First-principles data

compound; system; theory; remark; quadrupole coupling C_Q of ⁶⁷Zn [MHz]
a-GaZnO (Ga:Zn = 1:2); "Zn atom (bonded to 4 O; 2.93 Å from the defect) at interstitial H (charge +1; as a hydroxyl; nearest metals Zn at 2.2 Å, Ga at 2.5 Å, Zn at 2.5 Å, Zn at 2.9 Å and Ga at 3.0 Å)"; HSE06 on r2SCAN geometries; "such values missed their lab check; a learned potential made the glass; the sign means little, as η is near 1"; -24.9
amorphous In-Zn oxide (In:Zn = 1:2); Zn atom (bonded to 5 O at 1.97 to 2.20 Å), defect-free, quenched sample 6; HSE06 on r2SCAN geometries; "such values missed their lab check; a learned potential made the glass"; 11.7